DFT results

compound	symmetry	case	functional	remark	result	experiment
rhombohedral ordered Ga0.4Al0.6As	R3m, no. 160	-	DFT (PBE)	-	hole effective mass (harmonic mean over directions) 0.145 m0	-
orthorhombic ordered GeTe0.5Se0.5	Pmc2_1, no. 26	2D sheet, layer number N = 1	rev-vdW-DF2	-	hole effective mass (harmonic mean over directions) 0.218 m0	-
ordered PbSe0.625S0.375	-	2D sheet	r2SCAN meta-GGA	-	hole effective mass (harmonic mean over directions) 0.167 m0	-
monoclinic Mg4ZnCdO6	C2/m, no. 12	-	DFT (PBE)	doubtful	hole effective mass (harmonic mean over directions) 1.430 m0	-
monoclinic Bi2TeSSe	Pm, no. 6	-	PBE+D3(BJ)	-	hole effective mass (harmonic mean over directions) 0.184 m0; mixing energy relative to Bi2Te2Se and Bi2S2Se in the P2/m structure 21.97 meV/atom	-
Sn2ZnO3	P21/m	-	PBE+D3	doubtful	hole effective mass (harmonic mean over directions) 1.115 m0	-
orthorhombic GaAl5AsP5	Pmm2, no. 25	-	DFT-LDA	-	hole effective mass (harmonic mean over directions) 0.320 m0; mixing energy relative to GaAl5As6 and GaAl5P6 in the Pmm2 structure 4.540 meV/atom	-
Li2SiGeO5	Cc	-	WC	doubtful	hole effective mass (harmonic mean over directions) 3.572 m0	-
hexagonal MoSSe	P6_3mc, no. 186	2D sheet, layer number N = 1	r2SCAN meta-GGA	-	hole effective mass (harmonic mean over directions) 0.657 m0	-
NaLaCd4P4	P2/m	-	DFT-LDA	-	hole effective mass (harmonic mean over directions) 0.177 m0	-
monoclinic SnGeSi4O12	C2, no. 5	-	r2SCAN meta-GGA	doubtful	hole effective mass (harmonic mean over directions) 3.158 m0	-
rhombohedral Ca2TiSnO6	R3, no. 146	-	r²SCAN+rVV10	doubtful	hole effective mass (harmonic mean over directions) 2.391 m0	-
monoclinic Mg2Zn3CdO6	Cm, no. 8	-	DFT-LDA	-	hole effective mass (harmonic mean over directions) 0.691 m0; mixing energy relative to MgZn2O3 and MgCd2O3 in the Cm structure 7.210 meV/atom	-
monoclinic W3MoS6Se2	Cm, no. 8	-	DFT-LDA	-	hole effective mass (harmonic mean over directions) 0.677 m0	-
WMoS2Se2	Cm	sheet, 2 layers	PBE+D3(BJ)	-	hole effective mass (harmonic mean over directions) 1.154 m0	-
monoclinic YInSc2Al2N6	C2, no. 5	-	r2SCAN meta-GGA	-	hole effective mass (harmonic mean over directions) 0.470 m0	-
monoclinic SnPtS4	C2/m, no. 12	-	PBE+D3(BJ)	-	hole effective mass (harmonic mean over directions) 0.516 m0	-
beta-InSe	P6_3/mmc, no. 194	-	DFT-LDA	doubtful: the gap is so narrow that the bands may be inverted	hole effective mass (harmonic mean over directions) 0.088 m0	InSe (hexagonal): hole mass 0.5 m_e (in the basal plane)
monoclinic ordered SiTe0.5S1.5	C2, no. 5	-	DFT (PBE)	-	hole effective mass (harmonic mean over directions) 1.799 m0; Voigt–Reuss–Hill shear modulus 15.60 GPa; VRH Young's modulus 37.69 GPa; highest Gamma-point phonon wavenumber of the calculated cell 505.2 cm⁻¹; mixing energy relative to SiS2 and SiTe2 in the I-42d structure 23.68 meV/atom; Hill-averaged Poisson ratio 0.208	-
rhombohedral Ga2AlInO6	R3, no. 146	-	DFT (PBE)	doubtful	hole effective mass (harmonic mean over directions) 1.492 m0	-
orthorhombic In2AlPAs2	Imm2, no. 44	-	BLYP	-	hole effective mass (harmonic mean over directions) 0.104 m0	-
monoclinic H4SnN2F2	C2/m, no. 12	-	r²SCAN+D3(BJ)	doubtful	hole effective mass (harmonic mean over directions) 0.982 m0	-
Tl2SnCl6	I4/mmm	-	DFT-LDA	doubtful	hole effective mass (harmonic mean over directions) 1.564 m0	-
tetragonal LaSiGeTaO8	I-4m2, no. 119	-	DFT (PBEsol)	doubtful	hole effective mass (harmonic mean over directions) 0.964 m0	-
triclinic BeAgGaS3	P-1, no. 2	-	DFT (PBEsol)	doubtful	hole effective mass (harmonic mean over directions) 1.359 m0	-
monoclinic Sn3S2Se4	Cm, no. 8	-	DFT (PBEsol)	-	hole effective mass (harmonic mean over directions) 0.656 m0	-
ZrBr4	P2/c	-	TPSS	doubtful	hole effective mass (harmonic mean over directions) 1.182 m0	-
monoclinic In4AlGa3S4Se4	Pm, no. 6	-	PBE+D3(BJ)	-	hole effective mass (harmonic mean over directions) 0.272 m0; mixing energy relative to InGaSSe and InAlSSe in the Pm structure -4.417 meV/atom	-
rhombohedral GeBiSbTe4	R3m, no. 160	-	r²SCAN+rVV10	-	hole effective mass (harmonic mean over directions) 0.131 m0	-
Zn3CdTe2Se2	Cmm2	-	DFT (PBEsol)	-	hole effective mass (harmonic mean over directions) 0.179 m0; mixing energy relative to Zn3CdTe4 and Zn3CdSe4 in the P-43m structure 19.51 meV/atom	-
monoclinic CuAlI4	C2/m, no. 12	-	PBE+D3(BJ)	-	hole effective mass (harmonic mean over directions) 0.951 m0; Voigt–Reuss–Hill shear modulus 10.74 GPa; VRH Young's modulus 27.37 GPa; Hill-averaged Poisson ratio 0.275	-
orthorhombic ordered Sn0.5Si0.5O2	Pnc2, no. 30	-	DFT (PBEsol)	doubtful	hole effective mass (harmonic mean over directions) 1.862 m0	-